Simulation summary

We ran r2SCAN+U shifted to the HSE06 gap on Mg30NiMnO32 in P4/mmm and found that its RI (long-wavelength limit) is 1.70, its high-frequency dielectric constant is 2.88, its real part of the complex refractive index at 589 nm is 1.71, its optical birefringence (λ → ∞) is 0.001, its birefringence at a wavelength of 589 nm is 0.001 and its Abbe's number is 65.
When PaVI6 in P-31m is calculated with r2SCAN+U+rVV10 shifted to the HSE06 gap, the RI (long-wavelength limit) is 2.08, the high-frequency dielectric constant is 4.31, the real part of the complex refractive index at 589 nm is 2.16, the optical birefringence (λ → ∞) is 0.129, the birefringence at a wavelength of 589 nm is 0.166 and the direct optical absorption onset E_onset at 1 μm⁻¹ is 2.49 eV.
When α-Y2NCl3 is calculated with r2SCAN shifted to the HSE06 gap, the RI (long-wavelength limit) is 2.00, the high-frequency dielectric constant is 3.99, the real part of the complex refractive index at 589 nm is 2.05, the optical birefringence (λ → ∞) is 0.048, the birefringence at a wavelength of 589 nm is 0.055 and the Abbe's number is 29.
When Tl2BiScS4 in P2/m is calculated with r2SCAN+rVV10 shifted to the HSE06 gap, the RI (long-wavelength limit) is 3.17, the high-frequency dielectric constant is 10.1, the real part of the complex refractive index at 589 nm is 3.80, the optical birefringence (λ → ∞) is 0.107, the birefringence at a wavelength of 589 nm is 0.220 and the direct optical absorption onset E_onset at 1 μm⁻¹ is 1.87 eV.
We ran r2SCAN+U shifted to the HSE06 gap on Mn(SO2)2(AsF6)2 in Fdd2 and found that its RI (long-wavelength limit) is 1.50, its high-frequency dielectric constant is 2.25, its real part of the complex refractive index at 589 nm is 1.51, its optical birefringence (λ → ∞) is 0.056, its birefringence at a wavelength of 589 nm is 0.062 and its Abbe's number is 47.
When Tl2PbPuF8 in Pmmm is calculated with r2SCAN shifted to the HSE06 gap, the RI (long-wavelength limit) is 1.77, the high-frequency dielectric constant is 3.15, the real part of the complex refractive index at 589 nm is 1.82, the optical birefringence (λ → ∞) is 0.013, the birefringence at a wavelength of 589 nm is 0.009 and the direct optical absorption onset E_onset at 1 μm⁻¹ is 2.84 eV.
When CuTa2O6 in Imm2 is calculated with r2SCAN shifted to the HSE06 gap, the RI (long-wavelength limit) is 2.14, the high-frequency dielectric constant is 4.59, the real part of the complex refractive index at 589 nm is 2.21, the optical birefringence (λ → ∞) is 0.214, the birefringence at a wavelength of 589 nm is 0.253 and the Abbe's number is 23.
When CdSnSCl2 in Cmcm is calculated with r2SCAN+rVV10 shifted to the HSE06 gap, the RI (long-wavelength limit) is 2.30, the high-frequency dielectric constant is 5.27, the real part of the complex refractive index at 589 nm is 2.41, the optical birefringence (λ → ∞) is 0.082, the birefringence at a wavelength of 589 nm is 0.095 and the Abbe's number is 15.